Compound	Symmetry	Theory	Remark	Result
Ni₁₅VSi₈O₃₂	Cm, #8	r2SCAN+U	-	largest site-resolved magnetic moment 1.71 μ_B; volume magnetization μ_0M 0.00 T; lowest energy among non-FM spin configurations, referenced to FM -16 meV per magnetic atom
Mn2Co8Ru10B	R-3m	r2SCAN	-	largest site-resolved magnetic moment 3.59 μ_B; volume magnetization μ_0M 0.00 T; absolute spin polarisation at the Fermi level 0.00 %; lowest energy among non-FM spin configurations, referenced to FM -91 meV per magnetic atom
Ni₄(NO₂)(NO₃)₇	P1, #1	r2SCAN+U+rVV10	-	largest site-resolved magnetic moment 1.70 μ_B; volume magnetization μ_0M 0.00 T; lowest energy among non-FM spin configurations, referenced to FM -2 meV per magnetic atom
VSb₂	I4/mcm, #140	r2SCAN	-	largest site-resolved magnetic moment 2.14 μ_B; volume magnetization μ_0M 0.00 T; absolute spin polarisation at the Fermi level 0.00 %; lowest energy among non-FM spin configurations, referenced to FM -68 meV per magnetic atom
Ba3Ni2O6	I4/mmm	r2SCAN	the magnetic order is undecided	largest site-resolved magnetic moment 0.92 μ_B; volume magnetization μ_0M 0.00 T; absolute spin polarisation at the Fermi level 0.00 %; lowest energy among non-FM spin configurations, referenced to FM -3 meV per magnetic atom
Ti5CuAl3	P63/mcm	r2SCAN	-	largest site-resolved magnetic moment 0.34 μ_B; volume magnetization μ_0M 0.00 T; absolute spin polarisation at the Fermi level 0.00 %; lowest energy among non-FM spin configurations, referenced to FM -4 meV per magnetic atom
Hf2CuAl3	P63/mmc	r2SCAN	-	largest site-resolved magnetic moment 0.35 μ_B; volume magnetization μ_0M 0.14 T; absolute spin polarisation at the Fermi level 12 %; lowest energy among non-FM spin configurations, referenced to FM 9 meV per magnetic atom
MnCu3	Pm-3m	r2SCAN	-	largest site-resolved magnetic moment 3.94 μ_B; volume magnetization μ_0M 0.00 T; absolute spin polarisation at the Fermi level 0.00 %; lowest energy among non-FM spin configurations, referenced to FM -58 meV per magnetic atom